Relaxed structures from a DFT study of interstitial H near the interface of Al2O3 on In-terminated InP(001)

They can include metastable forms and reference structures, such as a clean host or a free molecule. Learned potentials proposed many of the starting structures, and made any amorphous part.

A periodic cell (Al58H3In56O98P48, charge -1), relaxed in r2SCAN:
263
Lattice="11.8136 0 0 0 11.8136 0 0.3338 0.4991 31.6408" pbc="T T T"
O 7.581 10.654 0.025
In 2.702 3.222 0.221
In 11.635 6.181 0.178
In 9 3.076 0.264
In 5.979 0.084 0.377
In 8.829 9.119 0.618
In 2.883 9.11 0.887
P 4.469 4.664 1.546
P 7.386 1.736 1.7
P 7.271 7.412 1.685
P 10.52 10.693 1.699
P 1.471 1.645 1.798
P 10.32 4.637 1.755
P 1.399 7.4 1.828
P 4.491 10.629 1.987
In 8.937 0.216 3.145
In 5.866 3.219 3.148
In 11.798 3.132 3.211
In 3.071 6.049 3.208
In 8.807 6.081 3.217
In 11.779 9.09 3.199
In 5.941 8.951 3.267
In 2.913 0.272 3.363
P 7.457 10.512 4.636
P 4.489 1.722 4.721
P 10.322 1.69 4.725
P 1.535 4.586 4.664
P 7.356 4.608 4.715
P 10.332 7.562 4.667
P 1.471 10.5 4.742
P 4.423 7.56 4.758
In 5.965 0.171 6.134
In 11.854 6.091 6.117
In 11.804 0.191 6.184
In 2.978 3.147 6.205
In 8.848 3.151 6.195
In 5.924 6.089 6.214
In 2.95 9.053 6.221
In 8.892 9.051 6.167
P 10.373 4.63 7.627
P 4.465 10.538 7.641
P 7.399 1.646 7.668
P 1.496 1.655 7.66
P 4.448 4.613 7.688
P 1.473 7.555 7.665
P 7.413 7.586 7.661
P 10.348 10.517 7.673
In 2.983 0.184 9.139
In 11.828 3.141 9.125
In 2.959 6.085 9.14
In 8.916 6.112 9.12
In 5.92 9.056 9.133
In 8.884 0.186 9.155
In 5.931 3.131 9.155
In 11.812 9.03 9.153
P 4.448 1.661 10.632
P 10.374 1.664 10.621
P 1.477 4.623 10.618
P 7.449 4.623 10.587
P 4.456 7.547 10.598
P 1.485 10.518 10.605
P 7.395 10.522 10.615
P 10.363 7.554 10.663
In 2.934 8.993 12.05
In 5.962 0.212 12.112
In 2.951 3.145 12.086
In 8.921 3.172 12.099
In 5.985 6.102 12.07
In 8.85 9.041 12.108
In 11.836 11.986 12.122
In 11.838 6.063 12.16
P 4.515 4.593 13.51
P 4.437 10.469 13.46
P 1.466 1.712 13.587
P 7.452 1.715 13.564
P 7.416 7.548 13.619
P 1.484 7.579 13.626
P 10.291 10.542 13.565
P 10.374 4.593 13.666
In 2.987 11.961 14.9
In 3.084 6.087 14.962
In 5.942 9.124 15.011
In 8.937 0.3 15.116
In 5.945 3.142 15.07
In 11.609 8.943 15.063
In 11.705 3.01 15.216
In 8.921 6.098 15.165
P 1.314 10.626 16.3
P 4.729 1.288 16.38
P 1.825 4.364 16.384
P 4.541 7.544 16.526
P 7.3 10.703 16.471
P 7.444 4.522 16.638
P 10.47 7.4 16.723
P 10.486 1.445 16.789
In 2.832 9.07 17.513
In 8.838 9.071 17.576
In 3.176 2.61 17.712
In 6.364 6.385 17.961
In 8.902 2.877 18.158
In 1.605 5.682 18.412
O 1.383 7.733 18.363
In 6.12 12.086 18.455
O 7.267 8.087 18.63
In 0.903 11.759 18.567
O 1.569 1.905 18.895
O 2.652 10.443 19.089
O 7.785 1.34 19.186
O 4.39 3.36 19.185
H 9.49 3.984 19.351
O 8.525 10.232 19.408
O 4.388 0.756 19.75
O 3.313 5.999 19.72
O 5.552 10.231 19.801
Al 0.751 8.307 19.864
Al 7.059 9.286 19.928
O 0.761 4.572 19.978
Al 4.592 4.821 20.049
O 6.017 5.869 20.001
O 11.087 9.236 19.965
Al 3.911 10.924 20.24
Al 1.146 2.851 20.322
O 11.553 11.673 20.269
Al 9.972 10.728 20.357
Al 4.485 2.219 20.863
O 11.735 7.068 20.86
O 2.202 8.358 20.937
Al 7.859 1.48 21.014
O 6.293 2.4 21.043
O 11.373 2.493 21.002
Al 3.055 6.87 21.246
O 9.476 0.532 21.332
O 2.609 2.875 21.333
Al 0.393 5.511 21.43
O 7.108 8.281 21.433
O 4.679 4.068 21.641
Al 6.174 6.748 21.576
Al 10.753 8.445 21.643
Al 11.317 0.838 21.841
O 8.488 3.104 21.831
O 9.44 9.755 21.791
O 2.958 10.735 21.793
Al 10.22 3.294 22.138
O 2.064 5.667 22.13
O 7.25 11.927 22.119
Al 6.695 3.724 22.179
O 4.522 6.944 22.16
O 4.381 1.009 22.374
O 10.821 4.952 22.382
Al 2.064 9.32 22.467
O 1.185 0.969 22.556
Al 3.021 4.123 22.616
O 0.25 9.162 22.636
O 6.84 5.514 22.657
O 9.692 7.467 22.68
Al 8.308 8.681 22.803
Al 8.929 11.498 22.99
Al 5.719 11.773 22.955
Al 2.792 12.147 22.955
H 5.153 10.292 23.093
O 10.787 11.557 23.274
O 10.952 2.356 23.439
O 2.771 8.106 23.636
Al 10.129 6.072 23.663
O 6.338 2.98 23.77
O 1.557 3.801 23.787
O 4.12 4.789 23.908
Al 1.001 2.101 23.963
O 8.4 10.083 24.002
Al 11.748 10.318 23.976
O 8.763 1.18 24.058
Al 3.83 6.612 24.122
O 7.538 7.806 24.143
O 1.765 10.436 24.109
Al 7.041 6.16 24.4
O 2.751 1.299 24.499
O 8.819 5.284 24.5
O 6.14 0.413 24.646
O 11.645 6.425 24.55
Al 7.254 1.762 24.658
Al 5.314 3.959 24.886
Al 1.129 5.196 24.883
O 5.294 7.05 24.971
Al 10.228 1.677 25.051
Al 2.336 9.039 25.077
O 12.018 1.478 25.408
O 2.576 6.055 25.39
Al 8.088 9.007 25.437
O 10.957 9.631 25.381
O 6.684 4.849 25.552
O 9.432 7.643 25.823
O 10.153 3.358 25.926
Al 8.447 4.152 25.886
Al 11.329 7.838 25.857
O 6.329 9.61 25.869
Al 3.58 1.425 26.059
O 4.56 2.954 26.101
Al 5.993 11.291 26.135
O 7.744 2.487 26.178
O 3.638 8.989 26.177
Al 5.297 8.239 26.333
O 1.213 8.401 26.26
O 9.671 0.485 26.426
O 0.992 4.414 26.469
O 4.481 11.891 26.78
Al 10.279 10.562 26.884
Al 0.658 1.074 27.021
O 8.649 9.745 27.02
Al 2.692 5.247 27.116
Al 11.347 3.697 27.22
O 4.491 5.507 27.225
O 11.163 6.587 27.18
O 12.005 11.257 27.218
O 2.308 1.518 27.303
Al 9.395 6.626 27.262
O 6.795 7.499 27.349
O 6.832 12.141 27.446
Al 8.372 1.238 27.52
O 8.746 5.012 27.454
Al 2.603 8.31 27.597
Al 4.802 3.799 27.803
O 11.448 2.098 28.041
O 2.053 6.625 28.082
O 4.428 7.997 28.137
Al 5.741 6.297 28.227
O 3.013 3.881 28.3
Al 7.929 8.767 28.382
O 10.933 9.384 28.395
Al 5.311 0.586 28.538
Al 0.403 6.207 28.508
O 4.825 2.254 28.599
O 6.31 4.577 28.56
O 8.787 2.617 28.712
O 2.02 9.684 28.735
O 11.668 4.534 28.812
O 9.035 7.384 28.773
Al 0.393 10.485 28.766
Al 3.006 2.088 28.903
Al 8.002 4.185 28.904
O 9.053 12.032 28.981
O 6.551 9.713 29.066
Al 10.377 1.372 29.348
O 3.655 12.096 29.339
Al 5.282 8.617 29.56
Al 10.268 8.336 29.732
O 11.737 7.178 29.814
O 11.651 11.841 29.825
O 5.908 6.989 29.944
O 8.821 9.499 29.923
Al 3.027 10.606 29.887
Al 7.803 11.026 29.873
O 6.359 12.191 29.975
O 1.698 2.244 30.13
Al 0.486 3.536 30.151
O 8.126 4.758 30.621
O 4.153 9.423 30.593
O 10.831 2.548 30.723
H 4.259 2.975 30.859
O 1.244 4.743 31.212
O 2.036 10.854 31.315
O 10.487 8.24 31.526
In 0.731 0.651 31.63
In 6.72 6.097 31.635

A periodic cell (Al58H3In56O98P48, net moment 1 μB), relaxed in r2SCAN:
263
Lattice="11.8136 0 0 0 11.8136 0 0.3338 0.4991 31.6408" pbc="T T T"
In 6.455 5.72 -0.001
In 0.514 0.138 0.07
In 8.986 3.051 0.137
O 7.892 10.853 0.107
In 2.761 3.311 0.217
In 11.503 6.297 0.161
In 6.064 0.043 0.422
In 8.926 9.234 0.905
In 2.941 9.086 1
P 4.518 4.762 1.541
P 7.411 1.783 1.695
P 10.284 4.648 1.689
P 1.546 1.722 1.82
P 1.355 7.41 1.839
P 7.313 7.493 1.762
P 10.647 10.786 1.855
P 4.551 10.644 2.037
In 5.895 3.284 3.136
In 8.966 0.314 3.195
In 11.821 3.205 3.182
In 3.063 6.076 3.214
In 8.847 6.098 3.246
In 0.048 9.115 3.309
In 2.975 0.337 3.385
In 5.978 8.996 3.366
P 4.542 1.789 4.74
P 10.367 1.782 4.744
P 1.544 4.627 4.685
P 7.379 4.648 4.735
P 10.361 7.587 4.709
P 7.504 10.579 4.68
P 4.42 7.589 4.779
P 1.551 10.565 4.789
In 6.002 0.235 6.168
In 11.841 0.258 6.19
In 3.005 3.195 6.216
In 8.882 3.212 6.225
In 0.074 6.132 6.163
In 5.944 6.133 6.227
In 8.928 9.095 6.197
In 3.005 9.106 6.27
P 1.526 1.712 7.679
P 7.437 1.706 7.698
P 4.469 4.665 7.704
P 10.396 4.682 7.671
P 1.513 7.609 7.693
P 7.431 7.634 7.675
P 4.513 10.597 7.683
P 10.389 10.577 7.678
In 8.924 6.165 9.145
In 3.008 0.242 9.157
In 8.921 0.231 9.167
In 5.957 3.191 9.166
In 11.86 3.192 9.152
In 2.998 6.143 9.166
In 5.963 9.104 9.167
In 11.852 9.097 9.159
P 4.475 1.724 10.64
P 10.402 1.706 10.643
P 1.504 4.687 10.636
P 7.447 4.686 10.62
P 4.494 7.602 10.636
P 1.509 10.584 10.627
P 7.444 10.569 10.645
P 10.395 7.616 10.652
In 5.986 0.268 12.103
In 2.985 3.213 12.089
In 8.934 3.219 12.089
In 5.988 6.148 12.136
In 2.966 9.063 12.059
In 8.909 9.081 12.119
In 11.859 0.227 12.153
In 11.858 6.142 12.155
P 4.466 10.543 13.467
P 1.499 1.782 13.586
P 7.463 1.772 13.564
P 10.396 4.645 13.636
P 4.482 4.658 13.577
P 1.516 7.641 13.624
P 7.494 7.586 13.641
P 10.348 10.554 13.617
In 3.033 0.247 14.9
In 3.001 6.118 15.045
In 5.989 9.171 14.963
In 8.914 0.301 15.066
In 5.94 3.179 15.069
In 11.764 9.03 15.121
In 11.839 3.19 15.178
In 8.948 6.076 15.174
P 4.633 1.47 16.444
P 4.61 7.584 16.435
P 1.413 10.74 16.362
P 7.279 10.768 16.463
P 7.424 4.572 16.639
P 1.562 4.699 16.59
P 10.402 1.645 16.663
P 10.488 7.448 16.741
In 2.968 9.115 17.442
In 8.814 9.12 17.542
In 3.034 2.927 17.652
In 6.315 6.43 17.962
In 0.325 0.415 18.183
In 8.832 2.983 18.173
O 1.48 7.95 18.349
In 6.028 0.344 18.455
In 0.471 6.158 18.462
O 7.285 8.11 18.597
O 1.491 2.021 18.778
O 7.759 1.396 19.144
O 4.42 3.303 19.151
H 9.594 4.062 19.291
O 2.648 10.146 19.296
O 8.593 10.242 19.359
O 4.287 0.671 19.749
O 3.333 5.972 19.661
Al 1.284 8.996 19.735
O 5.6 10.238 19.802
O 0.664 4.584 19.907
Al 7.11 9.293 19.918
Al 4.559 4.81 19.992
O 6.035 5.814 19.963
O 11.386 9.333 19.979
O 11.514 11.779 20.107
Al 1.082 2.905 20.236
Al 10.068 10.655 20.325
Al 3.942 10.835 20.316
O 11.69 6.934 20.62
Al 4.34 2.216 20.741
Al 7.92 1.409 20.956
O 11.366 2.46 21.001
O 6.207 2.162 21.121
Al 3.036 6.789 21.138
O 2.224 8.312 21.087
O 2.556 2.915 21.224
O 9.487 0.445 21.334
Al 0.393 5.482 21.394
O 7.118 8.223 21.379
Al 6.154 6.705 21.534
Al 10.923 8.328 21.489
O 4.708 4.003 21.582
O 9.529 9.541 21.605
O 8.485 3.051 21.696
Al 11.332 0.793 21.802
O 3.119 10.636 21.968
Al 10.211 3.247 22.132
Al 6.644 3.663 22.122
O 2.06 5.631 22.13
O 4.49 6.891 22.132
O 7.258 11.94 22.136
O 4.226 1.15 22.339
O 10.87 4.878 22.398
O 1.198 0.894 22.548
Al 3.017 4.058 22.587
O 6.866 5.429 22.551
O 9.817 7.377 22.626
Al 2.114 9.237 22.615
Al 8.427 8.562 22.677
O 0.296 9.047 22.67
Al 5.901 1.048 22.811
Al 8.904 11.511 23.011
Al 2.806 12.11 22.998
H 5.421 9.81 23.146
O 10.798 11.459 23.215
O 10.924 2.288 23.445
O 6.434 2.663 23.571
Al 10.187 6.012 23.646
O 1.561 3.709 23.761
O 2.834 8.085 23.78
O 4.098 4.726 23.872
O 8.496 9.976 23.86
Al 0.985 2.024 23.957
Al 3.77 6.545 23.974
O 7.565 7.698 24.021
Al 11.726 10.212 23.974
O 8.758 1.111 24.154
Al 7.156 6.013 24.25
O 1.745 10.323 24.227
O 8.869 5.186 24.446
O 2.74 1.208 24.544
O 6.087 0.423 24.587
O 11.665 6.347 24.591
Al 7.256 1.735 24.803
O 5.273 6.84 24.848
Al 1.127 5.089 24.867
Al 10.227 1.63 25.098
Al 2.359 8.963 25.246
Al 8.135 8.948 25.291
O 12.014 1.415 25.414
Al 4.984 4.513 25.382
O 6.719 4.748 25.417
O 2.562 5.941 25.383
O 10.951 9.555 25.409
O 6.325 9.559 25.587
O 9.402 7.582 25.756
Al 8.453 4.125 25.898
Al 11.321 7.754 25.871
O 10.151 3.312 25.978
Al 5.371 8.156 26.046
Al 3.647 1.367 26.061
O 4.569 2.932 26.13
Al 6.04 11.234 26.057
O 7.761 2.494 26.252
O 0.997 4.264 26.45
O 1.203 8.306 26.379
O 3.692 8.737 26.358
O 9.684 0.46 26.487
O 4.524 11.789 26.746
O 8.551 9.719 26.897
Al 10.229 10.514 26.883
Al 0.716 0.962 26.996
O 4.463 5.301 26.999
Al 2.583 5.07 27.14
Al 11.368 3.579 27.241
O 11.06 6.522 27.196
Al 9.295 6.636 27.238
O 6.531 7.444 27.238
O 12.03 11.159 27.235
O 2.355 1.422 27.31
O 8.608 5.042 27.439
O 6.898 12.077 27.406
Al 8.384 1.283 27.593
Al 2.565 8.07 27.744
Al 4.783 3.624 27.892
O 11.507 1.983 28.045
O 1.896 6.409 28.106
Al 5.525 6.312 28.255
Al 7.63 8.854 28.254
O 3.041 3.777 28.369
O 10.781 9.418 28.417
O 4.126 7.527 28.534
Al 5.355 12.142 28.533
O 4.86 2.053 28.623
O 6.127 4.613 28.641
Al 12.056 6.122 28.557
O 6.056 9.678 28.616
O 8.815 7.469 28.66
O 8.536 2.671 28.764
O 11.642 4.42 28.821
Al 0.385 10.353 28.769
Al 3.041 1.904 28.939
Al 7.857 4.251 28.908
O 1.976 9.508 28.852
O 9.195 12.118 29.034
O 3.659 11.93 29.339
Al 10.645 1.211 29.42
Al 5.146 8.543 29.562
Al 9.988 8.395 29.677
O 11.45 7.106 29.804
O 8.448 9.538 29.766
O 6.101 7.085 29.919
O 11.782 11.7 29.896
Al 2.997 10.487 29.971
Al 8.028 11.207 29.995
O 6.425 12.016 30.015
O 1.724 2.147 30.149
Al 0.554 3.489 30.174
O 8.111 4.838 30.609
O 10.901 2.475 30.727
O 4.15 9.358 30.711
H 4.285 2.996 30.87
O 1.272 4.74 31.189
O 10.365 8.445 31.429
O 2.098 10.826 31.435

A periodic cell (Al58H3In56O98P48, net moment 1 μB), relaxed in r2SCAN:
263
Lattice="11.8136 0 0 0 11.8136 0 0.3338 0.4991 31.6408" pbc="T T T"
In 0.461 0.153 0.034
O 7.948 10.866 0.05
In 9.023 3.099 0.23
In 11.489 6.295 0.192
In 2.747 3.391 0.311
In 6.099 0.009 0.391
In 2.925 9.074 0.96
In 8.91 9.24 0.984
P 4.438 4.874 1.595
P 7.372 1.8 1.688
P 1.484 1.735 1.804
P 10.268 4.702 1.765
P 7.215 7.574 1.772
P 1.316 7.451 1.858
P 10.623 10.826 1.877
P 4.525 10.656 1.989
In 5.823 3.337 3.1
In 8.92 0.342 3.216
In 11.802 3.227 3.22
In 8.752 6.177 3.237
In 2.945 0.357 3.348
In 2.982 6.093 3.275
In 11.828 9.154 3.33
In 5.964 9.063 3.401
P 4.496 1.816 4.726
P 7.329 4.674 4.726
P 10.311 7.625 4.721
P 7.458 10.65 4.739
P 10.327 1.809 4.764
P 1.474 4.658 4.755
P 4.377 7.641 4.793
P 1.532 10.602 4.798
In 5.951 0.3 6.194
In 11.812 0.286 6.195
In 2.974 3.216 6.223
In 8.835 3.254 6.223
In 5.898 6.167 6.216
In 11.815 6.172 6.194
In 8.888 9.135 6.21
In 2.974 9.14 6.289
P 1.494 1.738 7.697
P 7.401 1.756 7.724
P 4.438 4.693 7.713
P 10.34 4.709 7.7
P 1.471 7.643 7.711
P 7.392 7.659 7.683
P 4.477 10.636 7.707
P 10.36 10.607 7.695
In 2.973 0.271 9.174
In 8.887 0.265 9.169
In 5.924 3.233 9.183
In 11.825 3.22 9.156
In 2.962 6.17 9.166
In 8.877 6.197 9.16
In 5.931 9.134 9.168
In 11.818 9.128 9.173
P 1.474 4.711 10.648
P 4.465 7.626 10.645
P 1.479 10.608 10.65
P 10.374 1.73 10.657
P 4.449 1.751 10.658
P 7.415 4.717 10.651
P 10.362 7.642 10.669
P 7.417 10.594 10.656
In 5.962 0.291 12.108
In 2.957 3.237 12.094
In 8.91 3.242 12.095
In 5.956 6.18 12.146
In 2.943 9.086 12.065
In 8.88 9.108 12.127
In 11.829 0.25 12.161
In 11.829 6.166 12.158
P 4.446 10.562 13.482
P 1.48 1.796 13.598
P 7.448 1.787 13.579
P 4.459 4.677 13.587
P 10.376 4.662 13.649
P 1.494 7.661 13.634
P 10.323 10.575 13.636
P 7.47 7.609 13.659
In 3.01 0.261 14.909
In 2.982 6.139 15.043
In 5.965 9.191 14.975
In 8.9 0.324 15.083
In 5.925 3.199 15.064
In 11.748 9.051 15.122
In 11.821 3.2 15.177
In 8.922 6.088 15.174
P 4.625 1.487 16.447
P 4.586 7.6 16.448
P 1.394 10.753 16.384
P 7.269 10.778 16.482
P 1.556 4.703 16.588
P 10.4 1.659 16.686
P 7.403 4.583 16.651
P 10.47 7.458 16.744
In 2.939 9.12 17.456
In 8.803 9.127 17.552
In 3.034 2.941 17.652
In 6.291 6.443 17.964
In 0.322 0.428 18.208
In 8.824 3.003 18.171
In 6.016 0.355 18.44
In 0.432 6.157 18.422
O 1.47 7.933 18.374
O 7.272 8.114 18.605
O 1.523 2.014 18.804
O 7.759 1.396 19.139
O 4.404 3.317 19.182
H 9.576 4.083 19.301
O 2.624 10.131 19.325
O 8.595 10.227 19.391
O 3.385 6.029 19.743
O 4.277 0.668 19.752
Al 1.268 8.964 19.765
O 5.584 10.23 19.817
O 0.734 4.604 19.89
Al 7.096 9.298 19.917
Al 4.571 4.821 20.018
O 6.048 5.819 19.979
O 11.364 9.318 20.006
O 11.53 11.759 20.136
Al 1.113 2.917 20.244
Al 10.072 10.649 20.345
Al 3.932 10.828 20.318
Al 4.324 2.213 20.742
O 11.703 6.947 20.657
Al 7.938 1.381 20.94
O 11.378 2.458 20.96
O 6.211 2.145 21.118
O 2.223 8.317 21.131
Al 3.109 6.838 21.223
O 9.494 0.43 21.336
O 2.576 2.958 21.258
Al 0.486 5.502 21.369
O 7.124 8.23 21.384
Al 6.175 6.707 21.544
Al 10.907 8.325 21.511
O 4.743 4.023 21.622
O 8.504 3.03 21.683
O 9.525 9.561 21.668
Al 11.335 0.806 21.812
O 3.143 10.627 21.99
Al 10.241 3.249 22.096
Al 6.676 3.637 22.077
O 7.254 11.915 22.115
O 2.116 5.66 22.177
O 4.555 6.957 22.245
O 4.227 1.155 22.331
O 10.963 4.86 22.349
O 1.212 0.903 22.53
O 6.972 5.395 22.468
Al 3.08 4.106 22.622
O 9.774 7.347 22.643
Al 2.085 9.263 22.635
Al 8.394 8.551 22.689
O 0.266 9.046 22.695
Al 5.905 1.049 22.777
Al 8.884 11.457 23.003
Al 2.809 12.104 22.989
O 10.77 11.472 23.253
O 10.963 2.271 23.4
O 6.432 2.688 23.566
Al 10.319 5.982 23.583
O 1.64 3.715 23.802
O 2.771 8.148 23.84
O 4.174 4.85 23.931
O 8.419 9.915 23.892
Al 1.036 2.023 23.954
O 7.415 7.609 24
Al 11.69 10.216 23.989
O 8.759 1.102 24.109
Al 7.491 5.862 24.097
Al 3.715 6.638 24.132
O 1.696 10.406 24.202
O 9.05 5.04 24.339
O 6.097 0.421 24.537
O 2.766 1.216 24.525
O 11.727 6.338 24.573
H 5.756 7.657 24.578
Al 7.27 1.725 24.77
Al 1.175 5.084 24.905
Al 10.279 1.55 25.026
O 5.027 7.308 25.132
Al 5.113 4.378 25.335
O 6.815 4.818 25.319
Al 8.027 8.876 25.334
Al 2.319 9.111 25.272
O 12.056 1.351 25.38
O 10.928 9.516 25.408
O 2.573 5.981 25.454
O 9.366 7.487 25.678
O 6.279 9.561 25.66
Al 8.585 4.049 25.85
Al 11.319 7.734 25.836
O 10.23 3.235 25.92
Al 6.041 11.256 26.008
Al 3.645 1.347 26.051
O 4.675 2.839 26.094
O 7.785 2.483 26.222
O 1.179 8.297 26.33
O 9.7 12.193 26.396
O 1.04 4.271 26.472
O 3.53 9.142 26.495
Al 5.233 8.483 26.688
O 4.544 11.803 26.73
O 4.586 5.217 26.918
O 8.566 9.632 26.899
Al 10.225 10.459 26.901
Al 0.72 0.928 26.997
Al 11.405 3.553 27.233
Al 2.65 5.107 27.169
Al 9.311 6.609 27.216
O 11.085 6.553 27.188
O 6.728 7.375 27.195
O 12.026 11.124 27.247
O 2.361 1.434 27.294
O 8.749 4.96 27.365
O 6.904 12.063 27.359
Al 8.442 1.161 27.501
Al 2.463 8.149 27.695
Al 4.858 3.564 27.854
O 11.515 1.962 28.012
Al 5.729 6.172 28.11
O 1.926 6.448 28.142
O 4.249 7.534 28.134
Al 7.66 8.733 28.227
O 3.126 3.789 28.329
O 5.932 9.451 28.351
O 6.322 4.462 28.477
O 10.735 9.426 28.467
Al 5.337 12.135 28.501
O 8.854 2.533 28.65
Al 12.066 6.129 28.57
O 4.876 2.032 28.65
O 8.867 7.39 28.675
Al 8.057 4.094 28.814
O 11.665 4.417 28.801
Al 0.31 10.399 28.838
Al 3.041 1.916 28.942
O 1.885 9.493 28.88
O 9.189 11.98 28.935
O 3.648 11.901 29.292
Al 10.485 1.332 29.367
Al 5.092 8.384 29.492
Al 9.981 8.35 29.71
O 5.984 6.903 29.822
O 11.449 7.1 29.825
O 8.306 9.439 29.75
Al 2.973 10.464 29.931
O 11.681 11.779 29.892
Al 8.044 11.137 29.967
O 6.403 11.862 29.958
O 1.718 2.169 30.113
Al 0.543 3.5 30.194
O 8.324 4.697 30.438
O 4.092 9.244 30.597
O 10.884 2.509 30.733
H 4.219 3.083 30.886
O 1.244 4.771 31.194
O 10.33 8.464 31.447
O 2.088 10.839 31.39
In 6.905 6.081 31.566
